Computed values

formula; symmetry; case; functional; remark; maximum zone-center phonon frequency (no LO-TO splitting) [1/cm]
hexagonal InGaO3; P63/mmc; -1.5% uniaxial strain along [11-20]; GGA-PBEsol; without LO-TO splitting; 650
V8Rh; #139; uniaxially strained by +2.4% along [001]; PET-OMat-S (machine-learned potential); without LO-TO splitting; 311
CaAg2In; Fm-3m; at 1.5 GPa; DFT-LDA; without LO-TO splitting; 230
Zr4ZnInN2; #187; -; SevenNet-0 (machine-learned potential); without LO-TO splitting; 443
InCdSb; #186; -; r²SCAN; without LO-TO splitting; 120
ordered Sn0.5Ge0.5O; #129; uniaxially strained by -1% along [100]; r2SCAN+rVV10; without LO-TO splitting; 557
ordered Cd0.2Zn0.8Te; #156; -; GGA-PBEsol; without LO-TO splitting; 200
Ir3Co; #221; -; DFT-LDA; without LO-TO splitting; 206